Computed values

| formula | space group | system | method | remark | result |
|---|---|---|---|---|---|
| bixbyite In2O3 | Ia-3, #206 | N replacing O neighboring Si replacing In, charge 0, C1 symmetry, local vibrational mode: the 3rd highest of 7 found about its light atoms | r²SCAN | its lab check passed, but had no case like this; the structure may be metastable in r2SCAN | harmonic vibrational frequency shift on substituting ³⁰Si for the defect's ²⁸Si -4.6 1/cm; Δω_harm (¹⁶O → ¹⁸O at a nearby O site) -5.3 1/cm |
| gaseous ZnC10H15, the monomer of Zn2(C5Me5)2 | - | from the crystal with space group P-1, 2 formula units per primitive cell | rev-vdW-DF2 | - | dipole moment μ 0.50 D |
| amorphous In-Ga-Zn oxide (In:Ga:Zn = 1:3:2) | - | Ga atom (neighbours O at 1.79, 1.82 and 1.84 Å; nearest metal Ga at 2.67 Å; 1.87 Å from the defect) at an O vacancy (charge +1; the missing O was bonded to 2 Ga and 1 Zn; nearest metals Ga at 1.9 Å, Ga at 1.9 Å, Zn at 2.8 Å, Ga at 3.2 Å and Ga at 3.3 Å) | HSE06 on r2SCAN geometries | a learned potential made the glass; this form is never the stable one in HSE06 | atomic s spin population ρ_s in the PAW sphere 0.035 electrons; p component of the local spin magnetization in the PAW sphere 0.081 electrons; local d spin magnetization in the PAW sphere 0.019 electrons |
| α-quartz GeO2 | P3121 | vacancy of Ge, charge -2, atom: O with 1 O at 1.48 Å and 1 Ge at 1.82 Å, part of the defect | PBEsol ΔSCF on r2SCAN geometries | such values missed their lab check; less sure, as charge may have moved towards the hole | ΔE_B(O 1s) relative to the perfect crystal 0.23 eV |
| clean Ru(0001) single-crystal surface | - | ordered monolayer of the thiol C2H6S (R-SH → RS* + ½ H2, R = ethyl), 4.54 molecules per nm², 2 per cell | BEEF-vdW on rev-vdW-DF2 geometries | not checked against measurements | average reaction energy per adsorbate (uncoated surface and gas as reference, negative = favourable) -1.82 eV; substrate work function before coating 5.23 eV |
| W atom dissolved interstitially in amorphous Ni60Nb40 | - | relaxed from the largest voids, mean over sites | PBEsol on r2SCAN geometries | not checked against measurements; a learned potential made the glass; other atoms move most in some hops | saddle-point energy of the lowest-barrier hop relative to bulk W 2.63 eV |
| O-bound Ru(CO)3(TMM·H) complex from the reaction of Ru(TMM)(CO)3 (TMM = trimethylenemethane) with surface O-H on amorphous SiO2 having 4.1 OH per nm² | - | reaction Ru(CO)3(tmm·H)* + H2 → RuH(CO)3* + tmm·H2, 1.45 nm² cell | r2SCAN+rVV10 | one patch of a glass that a learned potential made; the slab has a lower form | Ru-H distance of the bond formed in the reaction, in the product geometry 1.61 Å |
| Cl-decorated O vacancy near the interface of amorphous SiO2 on amorphous InGaZnO4 | - | 2.2 Å into the amorphous InGaZnO4 from interface 1 | HISS | one site in one model; a lower structure may be missing; not checked against measurements | binding energy with respect to atomic Cl (positive = exothermic binding) at E_F = E_V of amorphous InGaZnO4 0.68 eV; binding energy E_b referenced to an isolated Cl atom, positive for a bound state, for the Fermi level at the middle of the amorphous InGaZnO4 band gap 2.46 eV |
| interstitial C at the RuAl(110)/Ta-terminated WC-type TaN(0001) interface | - | one solute atom per 1.51 nm², matched at 6:10 surface cells, rotated by 24.7°, TaN strained by 1.6% and -0.5% | GGA-PBEsol | not checked against measurements; an idealized interface, with no sites tried inside the TaN | segregation energy at the most stable site, relative to an interstitial site in bulk RuAl (negative = favourable) -1.29 eV |
| SiH4* → SiH3* + H* on the Si-terminated (10-11) surface of hexagonal MoSi2 | - | - | rev-vdW-DF2 | this method missed its lab check; the saddle is mainly another motion than the bond's breaking | transition-state energy relative to the adsorbed reactant 0.27 eV; transition-state energy referenced to the vapor-phase reactant 0.04 eV |
| a-InGaZnO (In:Ga:Zn = 2:2:1) | - | O atom (bonded to 2 Ga and 1 Zn at 1.83 to 1.93 Å), defect-free, quenched sample 2 | LAK on r2SCAN geometries | such values missed their lab check; a learned potential made the glass | ¹⁷O quadrupole coupling constant (C_Q) 4.86 MHz |
| zinc-blende InP | - | Hf replacing In, charge +1 | GGA-PBEsol | - | separation between the hafnium atom and each of its 4 nearest phosphorus atoms 2.51 Å; radial force constant k_r between Hf and each of its 4 nearest P neighbours 8.1 eV/Å² |
| electron ionization of gaseous Ir(SiH3)(CO)4 with neutral loss of Ir(CO)4 to leave SiH3⁺ and 2 free electrons | - | - | ωB97M-V//ωB97X-D3(BJ) | not checked against measurements | thermochemical threshold at 0 K 11.00 eV |
| the aqueous cleavage of the Sc-O bond of Sc(OH)F(H2O)-OSc(OH)2(H2O) (a cluster model of Sc2O3) by HF2⁻ | - | 3 further explicit waters, etchant at 1 mol/L, a path on which the metal first binds the new group | r2SCAN-D4/SMD//B3LYP-D4 | this method missed its lab check; the change with temperature is unreliable; the metal has fewer neighbors than in many solids, so may react far more easily than its film; the metal may hold too few waters; ωB97M-V's barriers on metals are below measured ones; forms with a further bridge, which can be much lower, were left out | common logarithm of the transition-state theory (TST) rate per bond per second in 1 molar etchant at 80 °C 5.7 |
| germanium-doped ZrO2, antipolar orthorhombic phase (Pbca), dopant concentration 6.25% of cation sites | - | stress-free, one quasi-random Zr30Ge2O64 cell | r²SCAN | not checked against measurements | energy above the polar orthorhombic phase (Pca2_1) 21.9 meV per formula unit |
| corundum-type Ga2O3 | - | Sb replacing Ga, charge +2, no free-carrier scattering, 1e20 defects/cm³, averaged over directions | r2SCAN + T-matrix and Boltzmann transport | this method missed its lab check on dopants that give free carriers; the defect's scattering is probably a little low | lattice thermal conductivity at 300 K with a boundary scattering length of 20 nm 5.62 W m⁻¹ K⁻¹; lattice thermal conductivity at 300 K with a boundary scattering length of 100 nm 8.64 W m⁻¹ K⁻¹; lattice thermal conductivity at 300 K with a boundary scattering length of 1000 nm 12.8 W m⁻¹ K⁻¹ |
| amorphous InGaZnO4 | - | O atom (bonded to 2 In and 2 Zn; 3.37 Å from the defect) at an O vacancy (charge +2; the missing O was bonded to 2 In and 1 Zn; nearest metals Zn at 2.0 Å, In at 2.1 Å, In at 2.3 Å, Zn at 2.7 Å and Zn at 3.1 Å) | r²SCAN | not checked against measurements; a learned potential made the glass; without the cell's charged background, about 0.2 eV higher per unit of positive charge; with the core hole its sign may differ | initial-state ΔBE(O 1s) vs. the O mean in the defect-free film 0.95 eV; initial-state contribution to the O 1s binding energy shift, referenced to the same atom with no defect present 0.36 eV |
| a-InGaZnO (In:Ga:Zn = 1:1:2) | - | Zn atom (bonded to 5 O; 3.01 Å from the defect) at interstitial H (charge -1; as H on metal; nearest metals Zn at 1.7 Å, Zn at 1.7 Å, Zn at 2.7 Å, In at 2.9 Å and Zn at 3.0 Å) | HSE06 on r2SCAN geometries | such values missed their lab check; a learned potential made the glass; usually not the lowest form at this charge | C_Q(⁶⁷Zn) 10.3 MHz |
| (0001)-oriented β-Si3N4 covered by NH2 and NH species at respective areal densities of 6.0 and 6.0 per nm² | - | etch step (*N)2(*NH)SiCl + HF(g) → (*N)2SiClF···*NH2 (HF adding across the Si-N back bond (to *NH)), 1.50 nm² cell | HSE06-D3(BJ)//r2SCAN+rVV10 | - | calculated electronic band gap of the thin slab prior to the step, with surface states included 4.36 eV; highest occupied level of the slab relative to the vacuum level before reaction -5.13 eV; energy of the lowest unoccupied state of the initial slab, referenced to vacuum -0.77 eV; calculated gap between the highest occupied and lowest unoccupied levels of the thin slab at the TS, including surface states 4.46 eV; calculated HOMO–LUMO gap of the thin slab with the reaction products adsorbed, including surface states 4.44 eV |
| a free-standing (110) film of 5 cation layers cut from polar orthorhombic (Pmn21) HfO2 | - | indexed on a 3.4 × 5.1 × 3.8 Å cell, in-plane lattice relaxed, with areas as cut, bare | r2SCAN+rVV10 | not checked against measurements; the film left that phase as it relaxed, and what it became depends on the search | mean metal–ligand bond distance ⟨d⟩ in metal layer 1 numbered from the surface and averaged over the two faces 2.153 Å; mean metal–ligand bond distance ⟨d⟩ in metal layer 2 numbered from the surface and averaged over the two faces 2.141 Å; mean metal–ligand bond distance ⟨d⟩ in metal layer 3 numbered from the surface and averaged over the two faces 2.136 Å |
| dissociation of adsorbed AlF2I into AlF2* and I* on Al-terminated Al3Ti(110) | - | - | rev-vdW-DF2 | this method missed its lab check | transition-state energy relative to the adsorbed reactant 0.25 eV; transition-state energy referenced to the vapor-phase reactant -2.03 eV |
| In2O3 (Ia-3) doped with hydrogen to 9.5×10²⁰ cm⁻³ (2.08% of the oxygen sites) | - | periodic array of neutral dopants, at the undoped r2SCAN lattice, no spin-orbit coupling | r²SCAN | the same calculation in HSE06 missed its lab check | calculated doping-induced band gap change between the host-like band edges 0.238 eV |
| amorphous In-Zn oxide (In:Zn = 1:3) | - | O atom (bonded to 2 In and 2 Zn; 3.13 Å from the defect) at an O vacancy (charge 0; the missing O was bonded to 1 In and 3 Zn; nearest metals Zn at 1.7 Å, Zn at 1.9 Å, In at 2.2 Å, Zn at 2.4 Å and Zn at 3.1 Å) | HSE06 on r2SCAN geometries | such values missed their lab check; a learned potential made the glass; it may ionize in a larger cell; the sign means little, as η is near 1 | ¹⁷O quadrupole coupling constant (C_Q) 3.53 MHz |
| the reaction HCHO* → CH2* + O* on Rh(211) | - | - | optB88-vdW//rev-vdW-DF2 | not checked against measurements | ΔE_rxn (species adsorbed separately) -0.29 eV |